Task: estimate the r2SCAN+rVV10 result for the ligand transfer F* + SiFCl3 → Cl* + SiF2Cl2, which hands Cl to a top Hf atom (originally bonded to 5 F and 3 O) on fluorinated monoclinic HfO2(-111), with 18.3 F per nm² (1.31 nm² cell) (remark: other bonds change too; the product has a lower form; the starting site has a lower form; the surface is metastable, as it has a lower form).
Answer: ZPE correction to the reaction energy (separated reactants → separated products) 0.01 eV